Calculated properties

rev-vdW-DF2//r²SCAN+rVV10 gives the reaction O-Ta(NMe2)4* + H2O → O-Ta(NMe2)3(OH)* + HNMe2 (co-reactant's ligand exchange; following O-H* + Ta(NMe2)5 → O-Ta(NMe2)4* + HNMe2; the grafted Ta is bonded to one O of the surface) on hydroxylated α-Al2O3(0001) (15.3 bridging OH nm⁻²) (computational cell spanning 1.37 nm^2) (remark: not checked against measurements) an adsorption energy before reaction (negative if bound) of -0.62 eV, a reaction energy (from the separated reactants to the separated products) of -0.80 eV, a reaction energy (from the separated reactants to the adsorbed products, before desorption) of -1.18 eV and a desorption energy of the gaseous product of 0.38 eV.
PBEsol ΔSCF on r²SCAN+rVV10 geometries predicts that a Cl atom (bonded to Ta, and to In of the surface) of intact adsorbed TaCl5 on InGaZnO4 (amorphous, 6.9 surface OH per nm²) (at a coverage of 0.86/nm²) (remark: not checked against measurements; one small patch, and a learned potential made the glass; the surface is metastable, as it has a lower form; at best metastable, as a reacted form is lower; a bond of the surface opens) has a core-level Cl 2p3/2 binding-energy shift (relative to Cl bonded to Ta in gaseous TaCl5, a mean over 5 such atoms) of -2.29 eV.